crystal, symmetry, case, functional, remark, result
CoMn2Si, "F-43m, No. 216", cell parameters taken from Mn2RuSi, r2SCAN meta-GGA, "doubtful: a control may not isolate what it is meant to, or may not be quite as described", lowest q = 0 optical phonon frequency ν_opt (minus sign if imaginary) 182.4 cm-1
AsMg2Ni3, "R-3m, No. 166", -, MACE-MPA-0 (machine-learned potential), -, lowest q = 0 optical phonon frequency ν_opt (minus sign if imaginary) 86.71 cm-1
BiCuPb, "F-43m, No. 216", pressure: 3 GPa, r2SCAN meta-GGA, -, lowest q = 0 optical phonon frequency ν_opt (minus sign if imaginary) 68.70 cm-1
HfTe, "I41md, No. 109", shear strain of +6.75% between the [110] and [001] directions, LDA+SOC, -, lowest q = 0 optical phonon frequency ν_opt (minus sign if imaginary) 96.39 cm-1
Be4Cd3S6Se, "R3m, No. 160", -, r2SCAN meta-GGA, -, lowest q = 0 optical phonon frequency ν_opt (minus sign if imaginary) 31.29 cm-1; average ε_∞ 5.368; static refractive index n(0) averaged over directions 2.317; birefringence Δn (n_e − n_o) 0.107
ilmenite-type MgO3Sn, -, -, HSE06 hybrid DFT, -, lowest q = 0 optical phonon frequency ν_opt (minus sign if imaginary) 160.1 cm-1
F3In3SSe2, "R32, No. 155", -, PET-MAD-S 1.6+D3(BJ) (machine-learned potential), -, lowest q = 0 optical phonon frequency ν_opt (minus sign if imaginary) -125.8 cm-1
Al2CuLiTe4, "I-4, No. 82", -, optB88-vdW, -, lowest q = 0 optical phonon frequency ν_opt (minus sign if imaginary) 48.69 cm-1
BrI2In, "Cm, No. 8", -, DFT-LDA, -, lowest q = 0 optical phonon frequency ν_opt (minus sign if imaginary) 27.02 cm-1
InOSr3, "Pm-3m, No. 221", +2% (001) biaxial strain, DFT (PBEsol), -, lowest q = 0 optical phonon frequency ν_opt (minus sign if imaginary) 76.33 cm-1; phonon-limited in-plane resistivity ρ_ab at room temperature 93.01 μΩ cm; phonon resistivity ρ_ph parallel to c at room temperature 80.68 μΩ cm; electron-phonon coupling strength λ 0.530; conduction-electron mean free path at room temperature 3.533 nm
CuGa2Pd3, "P4/mmm, No. 123", -, HSE12s, -, lowest q = 0 optical phonon frequency ν_opt (minus sign if imaginary) 67.38 cm-1
Ga3AlAs3Sb, R3m, -, PET-OMat-S+D3(BJ) (machine-learned potential), -, lowest q = 0 optical phonon frequency ν_opt (minus sign if imaginary) 40.00 cm-1
FeCo2Rh, I-4m2, at 4 GPa, r2SCAN meta-GGA, -, lowest q = 0 optical phonon frequency ν_opt (minus sign if imaginary) 176.1 cm-1
ordered In0.25Ga0.75P0.25Sb0.75, "P3m1, No. 156", +2% axial strain along [0001] at fixed cross-section, GAM, -, lowest q = 0 optical phonon frequency ν_opt (minus sign if imaginary) 35.49 cm-1
NaLi2Sb, Amm2, -, SevenNet-0 (machine-learned potential), -, lowest q = 0 optical phonon frequency ν_opt (minus sign if imaginary) -46.40 cm-1
CuAgZn2, Fm-3m, -, AM05, -, lowest q = 0 optical phonon frequency ν_opt (minus sign if imaginary) 134.2 cm-1